crystal	space group	case	functional	remark	result	experiment
HfPdZn4	P4/mmm	-	HISS	-	calculated band gap 0.00 eV	-
BaRuV2O8(10-10) slab	P-3m1	14.3 Å thick	GGA-PBEsol	-	net magnetic moment 0.18 μB/atom	-
A15 V3Ni	-	Ti substituting for vanadium (Ti_V), 1/24 substitution	vdW-DF2	doubtful: it includes the strain energy of another functional's geometry	substitution energy -0.18 eV	-
Mg2AgInSe4	Cm	-	HSE	-	shortest distance between two atoms 2.529 Å	-
Ba2AuAg3Sn4	P-4m2	neutral Ag vacancy (VAg) (5-fold site), 30-atom supercell	r²SCAN	-	mean outward shift of the defect site's first shell of neighbours -0.115 Å; largest shift of a host atom 0.194 Å	-
Ta2NbWC3	R3m	neutral antisite W on the Ta sublattice (WTa) (3-fold site), 28-atom simulation cell, with respect to the elemental phases	r²SCAN	-	formation energy 0.89 eV	-
europium dicarbide(100) slab	I4/mmm	3.8 Å thick	r2SCAN+SOC	-	net magnetic moment 2.33 μB/atom	-
Ba2TaO4(001) slab	I4/mmm	19.9 Å thick	HISS	-	calculated band gap 0.00 eV	-
Pd5Au2Cu	Pbam	neutral Cu vacancy (VCu), 32-atom simulation cell, with respect to the elemental phases	r²SCAN	-	formation energy 1.27 eV	-
D019 Fe3Ga	P63/mmc	(10-10) surface, 4.4 Å film	GGA-PBEsol	-	net magnetic moment 1.69 μB/atom	-
cesium lead bromide	R-3c	Bi substituting for Pb (BiPb), 1/6 substitution	DSH	doubtful	net spin moment of the cell 0.500 μB; largest spin moment on one atom 0.129 μB	-
Y3Sc2InN6	Cmmm	-	SevenNet-0 (machine-learned potential)	without LO-TO splitting	highest zone-center phonon frequency 536 cm-1	-
SrIn2Bi(100) slab	Pmmn	4.9 Å thick	r²SCAN	-	density of states within about 0.2 eV of the Fermi level 0.382 states/eV per atom	-
InGa2P2Sb(010) slab	Imm2	10.3 Å thick	r2SCAN+rVV10	-	surface energy 0.79 J/m2	-
Ta6VFe	I4/mmm	-	GGA-PBEsol	-	volume 16.1 Å³/atom	-
Mn2VCo4Ga	Amm2	-	SevenNet-l3i5 (machine-learned potential)	doubtful: it relaxed to a cell whose proportions differ from the given one's by over 8%	highest zone-centre vibration of the computed cell 282.7 cm⁻¹	-
MgBi2O4(010) slab	C2/m	5.0 Å thick	r2SCAN+D4	-	electron affinity 3.29 eV	-
yttrium tantalate(100) slab	I4_1md	10.4 Å thick	r²SCAN	-	electron affinity 3.62 eV	-
ordered Cd0.5Hg0.25Zn0.25S	P1	neutral S vacancy (VS) (next to 3 Cd and 1 Zn), 32-atom supercell	HSE	-	calculated widest gap near the Fermi level 2.086 eV; calculated gap between filled and empty levels 2.086 eV	-
ThCoSb	F-43m	Pt substituting for Co (PtCo), 1/8 substitution	r²SCAN	-	calculated widest gap near the Fermi level 0.722 eV; calculated gap between filled and empty levels 0.000 eV	-
Sn4S5Te3	P3m1	neutral S interstitial, 36-atom cell, from the pure elements	r2SCAN+D3(BJ)+SOC	doubtful: it includes the strain energy of another functional's geometry	formation energy 0.28 eV	-
La2Ni2Ga(010) slab	C2/c	8.2 Å thick	GGA-PBEsol	-	density of states within about 0.2 eV of the Fermi level 0.804 states/eV per atom	-
GdPt2Ge2(100) slab	P4/nmm	8.5 Å thick	r²SCAN	-	surface energy 1.09 J/m2	-
wurtzite magnesium telluride	P6_3mc	-	r2SCANh	-	calculated widest gap near the Fermi level 3.668 eV; calculated gap between filled and empty levels 3.668 eV	band gap = 3.49 eV (β, wurtzite, direct)
ScNiAl4	P21/m	Ga substituting for Al (4-fold site), 1 in 16	LDA	doubtful: it includes the strain energy of another functional's geometry	substitution energy 0.03 eV	-
K2CuBrCl6	I4/mmm	-	GGA-PBEsol	-	mean electron effective mass 0.23 m_e	-
Hf3TaMn2Au18	I4mm	-	N12	doubtful: it includes the strain energy of another functional's geometry	energy of mixing from Hf2MnAu9 and Ta2MnAu9 in the P4/mmm structure -0.882 meV/atom	-
Ta3MoS6Se2	Imm2	Sb substituting for S (SbS) (site 2 of 3), 1/12 substitution	r2SCAN+D3(BJ)	-	density of states within about 0.4 eV of the Fermi level 0.507 states/eV per atom	-
KLiMnCl6(11-20) slab	P312	6.2 Å thick	HSE	-	calculated band gap 2.52 eV	-
Mg2YCu2Ge2	R-3m	-	GGA-PBEsol	-	volume 17.5 Å³/atom	-
CdSbO2Cl(110) slab	P2_1/m	6.6 Å thick	LDA	doubtful: it includes the strain energy of another functional's geometry	surface energy 0.56 J/m2	-
Ti5WRu6	Immm	(001) surface, 19.4 Å film	r²SCAN	-	work function 4.55 eV	-